Compound	Symmetry	Method	Remark	Highest phonon frequency at q = 0 for the cell used in the calculation [cm⁻¹]
In2AlGa5	Fmmm	PET-OMat-S (machine-learned potential)	doubtful: it relaxed to a cell whose proportions differ from the given one's by over 8%	185.5